- reaction [Pb(C4H4O6)(H2O)](aq) ⇌ [Pb(C4H3O6)(H2O)]⁻(aq) + H⁺(aq), ligand, in any protonation state: L-tartrate: ωB97M-V/C-PCM//B3LYP-D4 with no outer waters and a literature proton hydration energy (remark: the same calculation in ωB97M-V/SMD missed its lab check) pKa at 25 °C 6.9
- reaction of [Y(C2HO4)(H2O)6]²⁺ with H2O in water to give [Y(C2O4)(H2O)7]⁺ and H⁺, ligand, in any protonation state: oxalate: LC-ωPBE-D3(BJ)/SMD//B3LYP-D4 with no outer waters and a literature proton hydration energy (remark: the same calculation in ωB97M-V/SMD missed its lab check; the method's mean absolute error on like measurements is 4.1 log units) pKa at 25 °C 3.8
- the aqueous equilibrium [Ba(C5H7O2)(H2O)7]⁺ + H2O ⇌ [Ba(C5H7O2)(OH)(H2O)7] + H⁺, ligand, in any protonation state: acetylacetonate: PBE0-D3(BJ)/SMD//B3LYP-D4 with no outer waters and a literature proton hydration energy (remark: the same calculation in ωB97M-V/SMD missed its lab check; the method's mean absolute error on like measurements is 4.1 log units) pKa at 25 °C 16.9
- aqueous-phase deprotonation reaction [Pt(C3H4N2)(H2O)3]²⁺ → [Pt(C3H4N2)(OH)(H2O)2]⁺ + H⁺, ligand, in any protonation state: imidazole: ωB97M-V/SMD//B3LYP-D4 with 12 explicit outer waters (remark: this method missed its lab check; the method's mean absolute error on like measurements is 1.6 log units) pKa at 25 °C 0.8, standard Gibbs energy of reaction at 25 °C 4.3 kJ/mol
- solution-phase equilibrium [Te(C3H2O4)(OH)5]⁻ ⇄ [TeO(C3H2O4)(OH)4]²⁻ + H⁺ (solvent: water), ligand, in any protonation state: malonate: DLPNO-CCSD(T)/CBS//B3LYP-D4 plus ωB97M-V/SMD solvation with no outer waters and a literature proton hydration energy (remark: the same calculation in ωB97M-V/SMD missed its lab check; the method's mean absolute error on like measurements is 4.4 log units) pKa at 25 °C 8.7
- the aqueous equilibrium [Hf(H3SiO4)2(OH)2(H2O)2] ⇌ [Hf(H3SiO4)2(OH)3(H2O)]⁻ + H⁺, ligand, in any protonation state: silicate: ωB97M-V/SMD//B3LYP-D4 with 12 explicit outer waters (remark: this method missed its lab check; the method's mean absolute error on like measurements is 1.6 log units) pKa at 25 °C 5.1, standard Gibbs energy of reaction at 25 °C 29.3 kJ/mol
- aqueous equilibrium [Sr(C2H6O7P2)(H2O)5] + 2 H2O ⇌ [Sr(C2H5O7P2)(H2O)7]⁻ + H⁺, ligand, in any protonation state: 1-hydroxyethane-1,1-diphosphonate: r2SCAN-D4/SMD//B3LYP-D4 with 12 explicit outer waters (remark: the same calculation in ωB97M-V/SMD missed its lab check; the method's mean absolute error on like measurements is 2.6 log units) pKa at 25 °C 6.5
- dissociation of [Ti(C6H7O7)(OH)(H2O)3]²⁺ into [Ti(C6H6O7)(OH)(H2O)2]⁺, H2O and H⁺ in water, ligand, in any protonation state: citrate: PBE0-D3(BJ)/SMD//B3LYP-D4 with 12 explicit outer waters (remark: the same calculation in ωB97M-V/SMD missed its lab check; the method's mean absolute error on like measurements is 2.2 log units) pKa at 25 °C -5.4
- the aqueous equilibrium [Mn(C6H5O7)(H2O)4]⁻ + H2O ⇌ [Mn(C6H5O7)(OH)(H2O)4]²⁻ + H⁺, ligand, in any protonation state: citrate: r2SCAN-D4/SMD//B3LYP-D4 with no outer waters and a literature proton hydration energy (remark: the same calculation in ωB97M-V/SMD missed its lab check; the method's mean absolute error on like measurements is 4.0 log units) pKa at 25 °C 15.5
- aqueous protolysis reaction [Ce(C2H5NO2)(OH)(H2O)5]³⁺ ⇄ [CeO(C2H5NO2)(H2O)5]²⁺ + H⁺, ligand, in any protonation state: glycinate: PBE0-D3(BJ)/SMD//B3LYP-D4 with 12 explicit outer waters (remark: the same calculation in ωB97M-V/SMD missed its lab check; the method's mean absolute error on like measurements is 2.2 log units; a species may have a lower form) pKa at 25 °C -2.5
- H⁺ release from aqueous [VO2(C4H6O6)(H2O)3]⁺ with elimination of H2O to form dissolved [VO(C4H4O6)(OH)(H2O)2], ligand, in any protonation state: L-tartrate: ωB97M-V/C-PCM//B3LYP-D4 with no outer waters and a literature proton hydration energy (remark: the same calculation in ωB97M-V/SMD missed its lab check) pKa at 25 °C -16.6
- H⁺ release from aqueous [Pb(C2H3O2)(H2O)3]⁺ with elimination of H2O to form dissolved [Pb(C2H3O2)(OH)(H2O)], ligand, in any protonation state: acetate: DLPNO-CCSD(T)/CBS//B3LYP-D4 plus ωB97M-V/SMD solvation with no outer waters and a literature proton hydration energy (remark: the same calculation in ωB97M-V/SMD missed its lab check; the method's mean absolute error on like measurements is 4.4 log units) pKa at 25 °C 7.6